Simulation summary

Compound & Symmetry & System & Functional & Energy relative to the unstrained cell [meV/atom] & Mean in-plane stress, positive in tension [GPa] \\
\hline
Cs$_2$RbBiF$_6$ & Fm$\bar{3}$m & (001) biaxial strain, ε = +1.6% & PET-OMat-S (machine-learned potential) & 2.295 & 0.888 \\